Computed values

* Sn-substituted HfO2 (monoclinic, P21/c) with a Sn cation fraction of 25%, stress-free, Hf24Sn8O64 SQS supercell, one configuration: r2SCAN+rVV10 (remark: not checked against measurements) B_H 207 GPa, VRH shear modulus 82 GPa
* yttrium- and titanium-doped Pca2_1 HfO2 with the two dopants on 12.5% and 6.25% of the cation sites respectively and 3.12% of the O sites vacant for charge compensation, stress-free, Hf26Y4Ti2O62 SQS supercell, one configuration: HSE06 (remark: not checked against measurements; the polar phase is strongly distorted) B_H 211 GPa, VRH shear modulus 96 GPa